{"compound": "zinc-blende beryllium monoxide", "method": "DFT (r2SCAN)", "crystallographic density Dx [g/cm3]": 3.04, "energy above the convex hull of competing phases [meV per atom]": 7, "cohesion energy [eV/atom]": 6.29, "measured": "BeO (P63mc): density = 3.008 g/cm³ (298 K), cohesive energy = 6.07 eV per atom (atomization enthalpy at 298 K, from measured heats, thermochemical cycle)"}
{"compound": "manganese(VI) oxide (MnO3)", "space_group": "P2/c", "method": "DFT-PBEsol", "V/N [Å³ per atom]": 10.0}
{"compound": "CdHgMg2Te4", "space_group": "Pmn21", "method": "a photovoltaic cell's simulation (drift-diffusion, with HSE06's gap and AMSET on r2SCAN's bands)", "PV cell efficiency (lamp illumination) [%]": 28.3, "FF under lamp light [%]": 77, "short-circuit current per unit incident power under lamp illumination [mA/W]": 465, "open-circuit voltage under lamp illumination [V]": 0.79}
{"compound": "LaIr2Al3", "space_group": "Cmcm", "method": "DFT (r2SCAN)", "E_form [eV/atom]": -0.93}
{"compound": "MnTaLiH6", "space_group": "F-43m", "system": "double counting: fixed, bands: pbesol, kelvin: 600", "method": "PBEsol+DMFT at 600 K with a fixed double counting, paramagnetic", "DMFT-calculated electronic gap of the paramagnet [eV]": 0.0, "DMFT mass enhancement": 1.14, "coefficient of the T-linear electronic heat capacity per formula unit in DMFT [mJ/(mol K²)]": 14.8, "long-time local moment from DMFT [μB]": 0.29, "maximum root-mean-square z component of the instantaneous local moment in DMFT [μB]": 1.72}
{"compound": "Zn2FeEr", "space_group": "P-1", "method": "DFT (r2SCAN)", "crystallographic density Dx [g/cm3]": 8.42, "energy above the convex hull of competing phases [meV per atom]": 52, "density of states at the Fermi level [per eV per atom]": 0.51}
{"compound": "MgHBO2", "space_group": "C2", "method": "hybrid DFT (HSE06)", "calculated smallest direct gap [eV]": 6.41}
{"compound": "Cu4PdCo3", "space_group": "P4/mmm", "method": "DFT (r2SCAN)", "remark": "the magnetic order is undecided", "magnetization M [Bohr magnetons per atom]": 0.70}
{"compound": "GeSi2Te5", "space_group": "P21/c", "method": "r2SCAN+rVV10", "crystallographic density Dx [g/cm3]": 4.87, "energy above the convex hull of competing phases [meV per atom]": 15, "cohesion energy [eV/atom]": 3.34}
{"compound": "AlSc2BiTe5", "space_group": "P3m1", "method": "r2SCAN+rVV10", "E_form [eV/atom]": -0.91}
{"compound": "Al4MoC3", "space_group": "R-3m", "method": "DFT (r2SCAN)", "E_form [eV/atom]": -0.16}
{"compound": "Sn2ZrS4", "space_group": "C2/m", "method": "r2SCAN+rVV10", "bulk modulus B [GPa]": 45}
{"compound": "Fe12BiO19", "space_group": "Cmcm", "method": "r2SCAN+U", "largest atom-resolved magnetic moment [μB]": 3.93, "Js [T]": 0.63, "E(lowest non-FM order) − E(FM) [meV per magnetic atom]": -210}
{"compound": "CaNiIn2O5", "space_group": "Pmc21", "method": "r2SCAN+U", "V/N [Å³ per atom]": 12.0}
{"compound": "Fe2Co3Ca3O12", "space_group": "I41/acd", "method": "r2SCAN+U", "E_form [eV/atom]": -1.85}
{"compound": "Zr2HfC", "space_group": "R-3m", "method": "DFT (r2SCAN)", "E_form [eV/atom]": -0.55}
{"compound": "Sc2Te2S", "space_group": "Pbcn", "method": "r2SCAN+rVV10", "V/N [Å³ per atom]": 26.3}
{"compound": "SnFe2Ge", "space_group": "P-3m1", "method": "DFT (r2SCAN)", "remark": "the magnetic order is undecided", "magnetization M [Bohr magnetons per atom]": 0.81}
{"compound": "SnOS", "space_group": "P-1", "method": "r2SCAN+rVV10", "crystallographic density Dx [g/cm3]": 5.27, "energy above the convex hull of competing phases [meV per atom]": 72, "cohesion energy [eV/atom]": 4.30, "measured": "SnOS (phase not stated): density = 5.31 g/cm³ (experimental, not X-ray)"}
{"compound": "Ti8Cu3Te", "space_group": "C2/m", "method": "HSE06+D3", "calculated E_gap [eV]": 0.00}
{"compound": "LiScGeS4", "space_group": "Pnma", "system": "gap: G0W0, wavelength: 589, thickness: 500", "method": "r2SCAN with independent particles and G0W0's gap, at long wavelengths", "zero-frequency IPA refractive index n(0)": 2.29, "long-wavelength birefringence in the independent-particle approximation": 0.161}
{"compound": "ThTe2I2", "space_group": "P-1", "system": "light: 520, lifetime: 1, gap: HSE06, bands: semilocal", "method": "AMSET (on r2SCAN's bands)", "electron mobility (μe) of the cell's absorber [cm2/V·s]": 5.1, "μh in the photovoltaic cell [cm2/V·s]": 3.2}
{"compound": "InZn3Cu3", "space_group": "R-3m", "method": "DFT (r2SCAN)", "E_form [eV/atom]": 0.01}
{"compound": "LaCoAl4", "space_group": "Pmma", "method": "DFT (r2SCAN)", "magnetization M [Bohr magnetons per atom]": 0.00}
{"compound": "InSbTe", "space_group": "R-3m", "method": "r2SCAN+rVV10", "shear modulus μ [GPa]": 14, "Young's modulus [GPa]": 34}
{"compound": "AlSi2C2N", "space_group": "P63mc", "method": "hybrid DFT (HSE06)", "calculated E_gap [eV]": 3.85}
{"compound": "MgLiCsH4", "space_group": "I4/mmm", "method": "DFT (r2SCAN)", "magnetization M [Bohr magnetons per atom]": 0.00}
{"compound": "Mn3Ir", "space_group": "I4/mmm", "system": "(213) surface", "method": "DFT (r2SCAN)", "E_vac − EF [eV]": 4.18}
{"compound": "RuMnTc3V3 (12-38)", "space_group": "R3m", "method": "r2SCAN+rVV10", "specific surface energy [J/m^2]": 3.47}
{"compound": "Sn3Mn2Si4", "space_group": "I4/mmm", "method": "DFT (r2SCAN)", "bulk modulus B [GPa]": 75}
{"compound": "AuBiCeSrO6", "space_group": "P2/m", "method": "DFT (r2SCAN)", "magnetization M [Bohr magnetons per atom]": 0.00}
{"compound": "Ni2Ba3O5", "space_group": "Cmce", "method": "r2SCAN+U", "largest atom-resolved magnetic moment [μB]": 1.59, "Js [T]": 0.00, "E(lowest non-FM order) − E(FM) [meV per magnetic atom]": -108}